- CCHCHCHC(C)CC adsorbed on the Mo(321) surface: r2SCAN+rVV10//rev-vdW-DF2 (remark: the same calculation in rev-vdW-DF2 missed its lab check) formation energy relative to CH4(g) and H2(g) 7.79 eV
- gaseous Rh(PF3)4⁺, singlet, cation of: tetrakis(trifluorophosphine)rhodium: ωB97X-D3(BJ) net atomic charge of rhodium in the Hirshfeld scheme 0.00 e, Hirshfeld charge on each trifluorophosphine ligand 0.25 e
- anatase TiO2 with 1 Be for Ti and 2 Sb for Ti in 8 formula units, lowest arrangement found, stress-free, space group P1, the ideal anatase cell's axes a ≤ b: r2SCAN+rVV10 (remark: not checked against measurements) unit-cell dimension a 3.811 Å, cell length b 3.813 Å, lattice parameter c 9.649 Å, V_cell/Z 35.04 Å^3, largest departure of a unit-cell angle from 90° 0.8 degrees
- a Si dangling bond (backed by two Si and one Ge) with P in place of the Si near the interface of HfO2/SiO2 on Si0.75Ge0.25(001) strained to Si, 0.5 Å into the Si0.75Ge0.25 from interface 1, the upper (001) face of Si0.75Ge0.25 against SiO2: r²SCAN (remark: one site in one model; shallow levels aren't counted) thermodynamically stable charge state for all Fermi levels in the Si0.75Ge0.25 gap 0.00 e
- amorphous 1:2:1 indium-gallium-zinc oxide, H atom (of a hydroxyl; nearest O at 0.971 and 2.02 Å; its O has Ga at 1.92 Å (which has 5 O), Zn at 2.07 Å (5 O)) at interstitial H (charge -1; as a hydroxyl; nearest metals Ga at 2.4 Å, Zn at 2.5 Å, Zn at 2.5 Å, In at 2.6 Å and Ga at 2.8 Å): r²SCAN (remark: such values missed their lab check, which had only other elements; a learned potential made the glass; metals trap two of the electrons, and in HSE06 such forms are almost never as stable as charge +1) ²H NMR quadrupolar coupling parameter C_Q 0.273 MHz, EFG asymmetry parameter η 0.08
- Si(100)-(2×1), with one Cl on each dimer atom, etch step (*O)2(*SiCl)SiCl + HCl(g) → (*O)(*SiCl)SiCl2 + *OH (HCl breaking the Si-O back bond; O inserted in two of its back bonds), 1.18 nm² cell: r2SCAN+rVV10 (remark: its k-points omit Γ, so the gap may be too wide) slab HOMO energy vs. vacuum before the reaction step -6.20 eV, lowest unoccupied orbital energy of the initial slab on the absolute vacuum scale -4.61 eV
- gas-phase oxidative addition Ru(cymene) + SiH2Cl2 → RuH(SiHCl2)(cymene), cymene: p-cymene: ωB97X-D3(BJ) Si–H distance in the product (broken bond) 2.25 Å, product Mayer bond order for the broken silicon–hydrogen bond 0.17, Ru–Si internuclear separation for the product's new bond 2.22 Å, Mayer bond order between the newly bonded Ru and Si atoms in the product 0.99, Ru–H internuclear separation for the product's new bond 1.61 Å, Mayer bond order between the newly bonded Ru and H atoms in the product 0.76
- gaseous YI2(OH), name: hydroxodiiodoyttrium: CCSD(T)//ωB97X-D3(BJ) (remark: not checked against measurements) vertical IP 9.45 eV, adiabatic ionization energy (rearranged cation) 8.82 eV, adiabatic electron affinity (EA_a) 1.34 eV